Computed values

Within HSE06, C40 chromium disilicide (space group P6222, no. 180) is found to have a calculated electronic band gap of 1.40 eV. Experiment gives CrSi2 (P6222) a band gap of 0.35 eV (C40 hexagonal, indirect).